DFT results

Within DFT-r2SCAN, Zr$_7$Co$_2$Rh$_2$ [Imm2] is found to have a Zr 4d partial density of states at the Fermi level per eV per Zr atom of 0.87, a Co 3d partial density of states at the Fermi level per eV per Co atom of 0.50 and a Rh 4d partial density of states at the Fermi level per eV per Rh atom of 0.32. ZrAgAu6 [C2/m] was studied in DFT-r2SCAN, where its Zr 4d partial density of states at the Fermi level per eV per Zr atom equals 1.17, its Ag 4d partial density of states at the Fermi level per eV per Ag atom equals 0.047 and its Au 5d partial density of states at the Fermi level per eV per Au atom equals 0.092. Within r2SCAN+U, Li$_2$Fe$_3$PtO$_8$ [R$\bar{3}$m] is found to have a Fe 3d partial density of states at the Fermi level per eV per Fe atom of 0.14, a Pt 5d partial density of states at the Fermi level per eV per Pt atom of 0.33 and an O 2p partial density of states at the Fermi level per eV per O atom of 0.25. Ti4GeSiC2 [P-6m2] was studied in DFT-r2SCAN, where its Ti 3d partial density of states at the Fermi level per eV per Ti atom equals 0.61, its Ge 4s partial density of states at the Fermi level per eV per Ge atom equals 0.010, its Ge 4p partial density of states at the Fermi level per eV per Ge atom equals 0.18, its Si 3p partial density of states at the Fermi level per eV per Si atom equals 0.17 and its C 2p partial density of states at the Fermi level per eV per C atom equals 0.036. Ca$_2$Ni$_4$PtGe$_3$ [P$\bar{4}$m2] was studied in DFT-r2SCAN, where its Ca 3d partial density of states at the Fermi level per eV per Ca atom equals 0.38, its Ni 3d partial density of states at the Fermi level per eV per Ni atom equals 0.90, its Pt 5d partial density of states at the Fermi level per eV per Pt atom equals 0.76, its Ge 4s partial density of states at the Fermi level per eV per Ge atom equals 0.059 and its Ge 4p partial density of states at the Fermi level per eV per Ge atom equals 0.56. Within DFT-r2SCAN, AgF (silver(I) fluoride) [P2$_1$/m] is found to have an Ag 4d partial density of states at the Fermi level per eV per Ag atom of 0.044 and a F 2p partial density of states at the Fermi level per eV per F atom of 0.021. Within DFT-r2SCAN, Sc$_2$MnGa$_5$ [I4/mmm] is found to have a Sc 3d partial density of states at the Fermi level per eV per Sc atom of 0.66, a Mn 3d partial density of states at the Fermi level per eV per Mn atom of 0.65, a Ga 4s partial density of states at the Fermi level per eV per Ga atom of 0.043 and a Ga 4p partial density of states at the Fermi level per eV per Ga atom of 0.18. Within r2SCAN+rVV10, BiInS$_2$ [C2/m] is found to have a Bi 6s partial density of states at the Fermi level per eV per Bi atom of 0.00, a Bi 6p partial density of states at the Fermi level per eV per Bi atom of 0.086, an In 5s partial density of states at the Fermi level per eV per In atom of 0.006, an In 5p partial density of states at the Fermi level per eV per In atom of 0.001 and a S 3p partial density of states at the Fermi level per eV per S atom of 0.009. Within DFT-r2SCAN, Ag$_5$Pb$_2$O$_6$ [P$\bar{3}$1m] is found to have an Ag 4d partial density of states at the Fermi level per eV per Ag atom of 0.023, a Pb 6s partial density of states at the Fermi level per eV per Pb atom of 0.12, a Pb 6p partial density of states at the Fermi level per eV per Pb atom of 0.012 and an O 2p partial density of states at the Fermi level per eV per O atom of 0.093. SmPdSb [P6$_3$/mmc] was studied in DFT-r2SCAN, where its Sm 5d partial density of states at the Fermi level per eV per Sm atom equals 0.66, its Pd 4d partial density of states at the Fermi level per eV per Pd atom equals 0.10, its Sb 5s partial density of states at the Fermi level per eV per Sb atom equals 0.007 and its Sb 5p partial density of states at the Fermi level per eV per Sb atom equals 0.063. Within DFT-r2SCAN, Ti$_2$Ta [P$\bar{1}$] is found to have a Ti 3d partial density of states at the Fermi level per eV per Ti atom of 1.10 and a Ta 5d partial density of states at the Fermi level per eV per Ta atom of 0.89. Within DFT-r2SCAN, ZrCrB$_2$ [Amm2] is found to have a Zr 4d partial density of states at the Fermi level per eV per Zr atom of 0.067, a Cr 3d partial density of states at the Fermi level per eV per Cr atom of 0.25 and a B 2p partial density of states at the Fermi level per eV per B atom of 0.007. Sr$_3$IrN$_3$ [P6$_3$/m] was studied in DFT-r2SCAN, where its Sr 4d partial density of states at the Fermi level per eV per Sr atom equals 0.29, its Ir 5d partial density of states at the Fermi level per eV per Ir atom equals 0.88 and its N 2p partial density of states at the Fermi level per eV per N atom equals 0.41. Within DFT-r2SCAN, Zr3PdC [Cmcm] is found to have a Zr 4d partial density of states at the Fermi level per eV per Zr atom of 0.65, a Pd 4d partial density of states at the Fermi level per eV per Pd atom of 0.18 and a C 2p partial density of states at the Fermi level per eV per C atom of 0.094. Within DFT-r2SCAN, Y$_2$GaGe [Amm2] is found to have an Y 4d partial density of states at the Fermi level per eV per Y atom of 0.51, a Ga 4s partial density of states at the Fermi level per eV per Ga atom of 0.009, a Ga 4p partial density of states at the Fermi level per eV per Ga atom of 0.19, a Ge 4s partial density of states at the Fermi level per eV per Ge atom of 0.004 and a Ge 4p partial density of states at the Fermi level per eV per Ge atom of 0.10. MgZrPtAg [F$\bar{4}$3m] was studied in DFT-r2SCAN, where its Zr 4d partial density of states at the Fermi level per eV per Zr atom equals 1.48, its Pt 5d partial density of states at the Fermi level per eV per Pt atom equals 0.26 and its Ag 4d partial density of states at the Fermi level per eV per Ag atom equals 0.12. Sr4Pd4Si3 [C2/c] was studied in DFT-r2SCAN, where its Sr 4d partial density of states at the Fermi level per eV per Sr atom equals 0.30, its Pd 4d partial density of states at the Fermi level per eV per Pd atom equals 0.23 and its Si 3p partial density of states at the Fermi level per eV per Si atom equals 0.54. Within DFT-r2SCAN, LaMg4Zn8 [I4/mmm] is found to have a La 5d partial density of states at the Fermi level per eV per La atom of 0.65, a La 4f partial density of states at the Fermi level per eV per La atom of 0.091 and a Zn 3d partial density of states at the Fermi level per eV per Zn atom of 0.005. Within DFT-r2SCAN, Lu$_5$NiPb$_3$ [P6$_3$/mcm] is found to have a Lu 5d partial density of states at the Fermi level per eV per Lu atom of 0.85, a Lu 4f partial density of states at the Fermi level per eV per Lu atom of 0.002, a Ni 3d partial density of states at the Fermi level per eV per Ni atom of 0.38, a Pb 6s partial density of states at the Fermi level per eV per Pb atom of 0.021 and a Pb 6p partial density of states at the Fermi level per eV per Pb atom of 0.20. L21 Ni$_2$ZrIn was studied in DFT-r2SCAN, where its Ni 3d partial density of states at the Fermi level per eV per Ni atom equals 0.84, its Zr 4d partial density of states at the Fermi level per eV per Zr atom equals 0.91, its In 5s partial density of states at the Fermi level per eV per In atom equals 0.023 and its In 5p partial density of states at the Fermi level per eV per In atom equals 0.40. Within DFT-r2SCAN, Sr$_3$Ag$_8$Zn$_3$ [C2/m] is found to have a Sr 4d partial density of states at the Fermi level per eV per Sr atom of 0.56, an Ag 4d partial density of states at the Fermi level per eV per Ag atom of 0.033 and a Zn 3d partial density of states at the Fermi level per eV per Zn atom of 0.005. Within DFT-r2SCAN, SmScSi [I4/mmm] is found to have a Sm 5d partial density of states at the Fermi level per eV per Sm atom of 0.49, a Sc 3d partial density of states at the Fermi level per eV per Sc atom of 0.80 and a Si 3p partial density of states at the Fermi level per eV per Si atom of 0.11. Sc$_4$Ir$_3$Pt [P4/mmm] was studied in DFT-r2SCAN, where its Sc 3d partial density of states at the Fermi level per eV per Sc atom equals 0.21, its Ir 5d partial density of states at the Fermi level per eV per Ir atom equals 0.21 and its Pt 5d partial density of states at the Fermi level per eV per Pt atom equals 0.25. Y$_4$Te$_2$SeS [P2/m] was studied in r2SCAN+rVV10, where its Y 4d partial density of states at the Fermi level per eV per Y atom equals 0.53, its Te 5s partial density of states at the Fermi level per eV per Te atom equals 0.004, its Te 5p partial density of states at the Fermi level per eV per Te atom equals 0.057, its Se 4p partial density of states at the Fermi level per eV per Se atom equals 0.030 and its S 3p partial density of states at the Fermi level per eV per S atom equals 0.025. CuSnAs$_2$ [Pmn2$_1$] was studied in DFT-r2SCAN, where its Cu 3d partial density of states at the Fermi level per eV per Cu atom equals 0.34, its Sn 5s partial density of states at the Fermi level per eV per Sn atom equals 0.035, its Sn 5p partial density of states at the Fermi level per eV per Sn atom equals 0.13, its As 4s partial density of states at the Fermi level per eV per As atom equals 0.034 and its As 4p partial density of states at the Fermi level per eV per As atom equals 0.55. Within DFT-r2SCAN, TiNb12Al3 [Pmmm] is found to have a Ti 3d partial density of states at the Fermi level per eV per Ti atom of 1.03, a Nb 4d partial density of states at the Fermi level per eV per Nb atom of 1.24 and an Al 3p partial density of states at the Fermi level per eV per Al atom of 0.33. Within DFT-r2SCAN, Nb6PtAu [Pm-3] is found to have a Nb 4d partial density of states at the Fermi level per eV per Nb atom of 1.39, a Pt 5d partial density of states at the Fermi level per eV per Pt atom of 0.57 and an Au 5d partial density of states at the Fermi level per eV per Au atom of 0.27. Within DFT-r2SCAN, BaTl$_4$ [C2/m] is found to have a Ba 5d partial density of states at the Fermi level per eV per Ba atom of 0.37, a Tl 6s partial density of states at the Fermi level per eV per Tl atom of 0.060 and a Tl 6p partial density of states at the Fermi level per eV per Tl atom of 0.33. Within DFT-r2SCAN, Sc2SbSe [Pmmn] is found to have a Sc 3d partial density of states at the Fermi level per eV per Sc atom of 0.76, a Sb 5s partial density of states at the Fermi level per eV per Sb atom of 0.001, a Sb 5p partial density of states at the Fermi level per eV per Sb atom of 0.074 and a Se 4p partial density of states at the Fermi level per eV per Se atom of 0.041. Within DFT-r2SCAN, Mn9Fe4Ga11 [Cmmm] is found to have a Mn 3d partial density of states at the Fermi level per eV per Mn atom of 0.70, a Fe 3d partial density of states at the Fermi level per eV per Fe atom of 0.63, a Ga 4s partial density of states at the Fermi level per eV per Ga atom of 0.030 and a Ga 4p partial density of states at the Fermi level per eV per Ga atom of 0.23. Within r2SCAN+rVV10, CsCuScTe3 [P21/m] is found to have a Cu 3d partial density of states at the Fermi level per eV per Cu atom of 0.37, a Sc 3d partial density of states at the Fermi level per eV per Sc atom of 0.18, a Te 5s partial density of states at the Fermi level per eV per Te atom of 0.006 and a Te 5p partial density of states at the Fermi level per eV per Te atom of 0.49. Within DFT-r2SCAN, Sc$_6$Co$_5$Ni [Cmmm] is found to have a Sc 3d partial density of states at the Fermi level per eV per Sc atom of 0.31, a Co 3d partial density of states at the Fermi level per eV per Co atom of 0.14 and a Ni 3d partial density of states at the Fermi level per eV per Ni atom of 0.11.